Simulation summary

A N dopant on an O site in La₂O₄SeSi [Pbcm] (Wyckoff site 8e at 0.45, 0.23, 0.62, growth conditions giving the lowest defect formation energy) was studied in r2SCAN with HSE06 band edges, where its formation energy ΔEf with the Fermi level at the center of the bandgap equals 0.00 eV.